DFT results

## Ta3VO10 in Pm, +3% biaxial strain in the (001) plane
DFT-PBEsol results
remark: doubtful
effective mass of electrons: 3.64 m_0

## spinel nickel germanate
DFT-PBEsol results
effective mass of electrons: 0.73 m_0

## SnSi$_2$O$_6$ in C2, no. 5, pressurized to 3 GPa
DFT-PBE results
effective mass of electrons: 0.56 m_0

## MgSnO$_2$ in P4mm, no. 99
PBE+D3 results
effective mass of electrons: 0.50 m_0

## Pb$_3$HfTi$_2$O$_9$ in Cmmm, no. 65
PBEsol+U results
remark: doubtful
effective mass of electrons: 0.80 m_0

## TaNb$_2$VO$_{10}$ in Pm, no. 6
DFT-PBE results
remark: doubtful
effective mass of electrons: 2.68 m_0

## AlB$_3$N$_3$P in Pmm2, no. 25, pressurized to 3 GPa
GFN1-xTB (tight binding) results
effective mass of electrons: 0.57 m_0

## ZrSi$_5$N$_8$ in I$\bar{4}$, no. 82, (001) biaxial strain, ε = +0.75%
GFN1-xTB (tight binding) results
effective mass of electrons: 4.31 m_0

## GaAl2P3 in I-4m2, +2% biaxial strain in the (100) plane
DFT (LDA) results
remark: doubtful
effective mass of electrons: 0.34 m_0

## Mg$_3$ZnO$_4$ in P3m1, no. 156, (11$\bar{2}$0) biaxial strain, ε = +1.5%
PBE+D4 results
effective mass of electrons: 0.31 m_0

## GaAlS$_3$ in R$\bar{3}$, no. 148
PBE+D3(BJ) results
effective mass of electrons: 0.13 m_0

## LiNbO3-type ZnGeO3 in R3c, -2% biaxial strain in the (0001) plane
PBE+D3 results
effective mass of electrons: 0.21 m_0

## InAl$_2$N$_3$ in Cm, no. 8, (100) biaxial strain, ε = +1.6%
PBE+D3 results
effective mass of electrons: 0.21 m_0

## ScTaO4 in P-4m2, on the lattice of AlTaO4
rev-vdW-DF2 results
remark: doubtful
effective mass of electrons: 0.69 m_0

## Y2Sc2InN5 in R3m, -3% biaxial strain in the (11-20) plane
AM05 results
remark: doubtful
effective mass of electrons: 0.31 m_0

## germanium monotelluride in P6$_3$/mmc, no. 194
DFT-r2SCAN results
remark: doubtful: the gap is so narrow that the bands may be inverted
effective mass of electrons: 0.05 m_0

## CdHgBe$_3$Se$_5$ in Imm2, no. 44, under uniaxial strain of -2.4% in the [100] direction
vdW-DF2 results
effective mass of electrons: 0.15 m_0

## BaCaMn2O6 in P-6m2, on the lattice of BaSrMn2O6
DFT-PBE results
remark: doubtful: the gap is so narrow that the bands may be inverted
effective mass of electrons: 0.84 m_0

## wurtzite gallium(III) nitride in P6$_3$mc, no. 186, biaxially strained by +2% in the (0001) plane, cell otherwise fixed
DFT-r2SCAN results
effective mass of electrons: 0.17 m_0
experimental value: unstrained GaN (P63mc): electron mass = 0.2 m_e

## Cu$_3$In$_2$AlO$_6$ in C2/m, no. 12, under uniaxial strain of -1% in the [100] direction
optB88-vdW results
effective mass of electrons: 0.47 m_0

## Ag2PbGeTe4 in Ama2
TPSS results
effective mass of electrons: 0.38 m_0

## BeMg$_3$S$_3$Se in R3m, no. 160
DFT-PBEsol results
effective mass of electrons: 0.25 m_0

## GaAl4BN6 in P3m1
DFT-PBEsol results
effective mass of electrons: 0.32 m_0

## ZnSnSi$_2$O$_7$ in C2, no. 5
DFT-PBEsol results
effective mass of electrons: 0.38 m_0